Calculated properties

compound & space group & functional & bulk modulus [GPa] \\
\hline
Y$_{2}$RuZn$_{3}$ & R$\bar{3}$m & r2SCAN & 101 \\
Ca$_{2}$YPd$_{9}$ & P4/mmm & r2SCAN & 117 \\
La$_{2}$PdInO$_{6}$ & P2$_{1}$/c & r2SCAN & 155 \\
ZrCuSi & P4/nmm & r2SCAN & 154 \\